(0001)-oriented α-Al$_{2}$O$_{3}$ with its surface hydroxylated to 15.3 bridging OH per nm², surface Al atom (bonded to 5 O; 1.4 Å below the adsorbate-free surface's top heavy atom) beside intact adsorbed AlMe, coverage 0.73 per nm² by r2SCAN on r2SCAN+rVV10 geometries (remark: at best metastable, as a reacted form is lower; a bond of the surface opens) → Q$_{Bader}$ of Al (ground state) 2.50 e, Bader atomic charge q(Al) in the core-hole final state, hole charge counted 2.92 e
bare, unpassivated (10$\bar{1}$0) AlN, surface Al atom (bonded to 3 N, and to C of the adsorbate; level with the adsorbate-free surface's top heavy atom; one of 2 alike) beside intact adsorbed RuCp2, coverage 1.08 per nm² by r2SCAN on r2SCAN+rVV10 geometries (remark: partly dissociated, with a bond stretched by over 18%) → Q$_{Bader}$ of Al (ground state) 2.37 e, Bader atomic charge q(Al) in the core-hole final state, hole charge counted 2.49 e